Q: What does DFT (r2SCAN) give for SrLa2ZrO6 [R3] (at 300 K)?
A: The ω at 50% κ$_{ph}$ accumulation (100 nm grains) is 57 1/cm and the ω at 90% κ$_{ph}$ accumulation (100 nm grains) is 156 1/cm.

Q: What does DFT (r2SCAN) give for La2MnZnAs2O2 [P-4m2] (at 300 K)?
A: The ω at 50% κ$_{ph}$ accumulation (100 nm grains) is 76 1/cm and the ω at 90% κ$_{ph}$ accumulation (100 nm grains) is 339 1/cm.